Within RPBE, a complex of a Se vacancy and a substitutional O impurity at the Se site in 2H-tungsten diselenide (2H polytype, at the measured lattice, charge 0, C3v symmetry) is found to have an interatomic distance d_O–W from the defect O, averaged over 3 adjacent W atoms of 2.068 Å.